First-principles data

crystal & method & interfacial work of separation [J m⁻²] & shortest interatomic distance across the interface [angstrom] & interface dipole potential step ΔV [eV] \\
\hline
Ba₃Nb₂O₈ (01-15) (R-3m) with an AlAs (110) (F-43m) overlayer & r2SCAN+rVV10 & 1.30 & 1.79 & 1.44 \\